r2SCAN gives an O atom (bonded to 2 Ga and 1 Zn; 2.50 Å from the defect) at an O vacancy holding one H (charge +1; as H on metal; the missing O was bonded to 3 Ga; nearest metals Ga at 1.6 Å, Ga at 2.2 Å, Ga at 2.7 Å, Zn at 3.2 Å and Ga at 3.5 Å) in amorphous Ga-Zn oxide (Ga:Zn = 2:1) (remark: not checked against measurements; a learned potential made the glass; without the cell's charged background, about 0.2 eV higher per unit of positive charge; with the core hole its sign may differ) a ΔE$_B$(O 1s, initial state) with respect to the pristine-film O average of 0.10 eV and an initial-state oxygen 1s core-electron binding energy minus that of the same atom without the defect of 0.27 eV.